Within HSE06 at r²SCAN's lattice, a pair made of H at an interstitial site and H at an interstitial site in cubic CaF₂ (charge 0, D3d symmetry, local vibrational mode: the highest of 3, mainly a stretch of H-H) is found to have a harmonic frequency of 4578 cm⁻¹.
Within DFT (PBEsol), the bcc Mo Σ9 (221)[11̄0] symmetrical tilt grain boundary containing Ti (segregant areal density 1.12 nm^-2) (remark: the same calculation in r2SCAN missed its lab check) is found to have a lowest segregation energy E_seg,min with respect to the most stable solute site in bulk Mo (negative if bound) of -0.21 eV.
Within r²SCAN on HSE06 geometries, a pair made of La incorporated on the Hf sublattice and C incorporated on the O sublattice in HfO₂ [Pca2₁] (charge 0, spin 1/2, on the O site with 4 Hf at a mean 2.18 Å, about C1 symmetry, nucleus: O with 4 Hf at 2.13 to 2.40 Å, 2.52 Å from the atom with the most spin) (remark: the electron may be partly the host's own; in a test radical the isotropic part was over 25% off the all-electron value) is found to have a ¹⁷O isotropic hyperfine coupling constant of -25.1 MHz and an anisotropic part b of the ¹⁷O hyperfine interaction (A∥ = a_iso + 2b) of -8.16 MHz.
A pair made of a Si-on-C antisite and As incorporated on the Si sublattice in 4H-SiC (4H polytype, charge 0, spin 1/2, on the hexagonal site of C and the quasi-cubic site of Si, about Cs symmetry, nucleus: C with 4 Si at 1.89 Å, 3.56 Å from the atom with the most spin, mean of 2 alike) was studied in HSE06 hybrid DFT (remark: this charge is never the stable one), where its ¹³C hyperfine tensor eigenvalue with the smallest absolute value equals 26.4 MHz, its ¹³C hyperfine tensor eigenvalue with the second-largest absolute value equals 26.4 MHz, its ¹³C hyperfine tensor eigenvalue with the largest absolute value equals 27.0 MHz and its part of the ¹³C hyperfine constant a_iso due to core-electron spin polarization equals 0.68 MHz.
The band of the umbrella of CH3 bonded to three Ru (2 modes per cell) at the reacting site before the step AlMe2* → AlMe* + Me* (earlier: AlMe3 monomer dissociates at its bond to Me) on bare Ru(0001) (1.0 nm² cell) was studied in rev-vdW-DF2 (remark: such values missed their lab check in r2SCAN+rVV10; one Me had left the Al atom beforehand, which the equation doesn't show; other bonds also changed, which the equation doesn't show), where its intensity-weighted band center in the harmonic approximation equals 1156 cm⁻¹.
The band of the Ga-O stretch of O bonded to Ga and Hf (mixed with the bend of OH bonded to Hf; the lower in wavenumber of 2 such; 2 modes per cell) at the reacting site after the step Hf-O-H* + GaMe3 → Hf-O-GaMe2* + CH4 (earlier: HfCl4 binds at O-H and loses Cl as HCl, then H2O replaces the grafted group's Cl with OH, releasing HCl (three times)) on α-cristobalite SiO2(101) with 4.9 single silanols per nm² (1.6 nm² cell) was studied in r²SCAN+rVV10 (remark: such values missed their lab check in r2SCAN+rVV10; the product may have lower forms; less sure, as it couples to atoms that were held), where its harmonic frequency ω of the band's lowest-frequency mode equals 500 cm⁻¹ and its harmonic wave number of the uppermost mode in the band equals 506 cm⁻¹.
Siᵢ migration in Nb₂N [P3̄1m] was studied in r2SCAN meta-GGA, where its Bader charge of Si in the lowest-energy configuration equals -1.20 e.
Within DD-PBE0 on HSE06 geometries, a pair made of substitutional Se and substitutional As in Si-I (charge 0, spin 1/2, about C3v symmetry, nucleus: As with 3 Si at 2.38 Å, part of the defect, 4.05 Å from the atom with the most spin) (remark: probably depends on the cell's size) is found to have an arsenic-75 quadrupolar coupling constant CQ of -90.9 MHz and a spin-up minus spin-down electron count in the atom's Voronoi cell of 0.007 electrons.
A Ga atom (with a share of the trapped electrons; neighbours O at 1.80 and 1.90 Å; H at 2.14 Å; nearest metal Zn at 2.35 Å; 1.85 Å from the defect) at an O vacancy holding one H (charge -1; as H on metal; the missing O was bonded to 2 Ga and 1 Zn; nearest metals Ga at 1.8 Å, Ga at 1.8 Å, Zn at 2.4 Å, Zn at 3.0 Å and Zn at 3.3 Å) in amorphous oxide of Ga and Zn in the atomic ratio 1:1 was studied in r2SCAN meta-GGA (remark: a learned potential made the glass; metals trap two of the electrons), where its increase in s-electron count within the atomic sphere relative to the same atom without the defect equals 0.21.
Within LC-ωPBE-D3(BJ)/SMD//B3LYP-D4, aqueous-phase scission of the aluminum–arsenic bond in Al(OH)₂(H₂O)-AsH₂ (a molecular model for AlAs) by HCl (extra explicit H2O: 3, etchant: 1 M and pre-associated, path: alternative to the lowest found, first step: metal binds the incoming group) (remark: this method missed its lab check; the metal has fewer neighbors than in many solids, so may react far more easily than its film; the metal may hold too few waters; ωB97M-V's barriers on metals are below measured ones) is found to have a Gibbs free energy barrier at 25 °C (largest rise from the reactants or any preceding minimum) of 44.8 kJ/mol.
Within r2SCAN meta-GGA, an O atom (bonded to 2 In and 1 Ga; 3.25 Å from the defect) at interstitial H (charge +1; as a hydroxyl; nearest metals Ga at 2.5 Å, In at 2.6 Å, In at 2.9 Å, Ga at 3.1 Å and Ga at 3.2 Å) in amorphous oxide of In and Ga in the atomic ratio 1:1 (remark: such values missed their lab check; a learned potential made the glass) is found to have a ¹⁷O QCC (C_Q) of 3.16 MHz and an EFG asymmetry parameter η of 0.48.
SiI₃N(C(CH₃)(NCH₃))(CH₃) on Ni/Si-terminated NiSi (010) in the b < a < c axis setting was studied in RPBE//rev-vdW-DF2 (remark: the same calculation in rev-vdW-DF2 missed its lab check; a lower, chelated state may have been missed; may include a sideways shift of the top layer, which this method favours), where its E_form relative to CH₄, NH₃, SiH₄, HI and H₂ gases equals 3.18 eV.